{"formula": "LaY", "sg": "#166", "case": "at 4 GPa", "xc": "DFT (PBEsol)", "volume [Å³ per atom]": 30}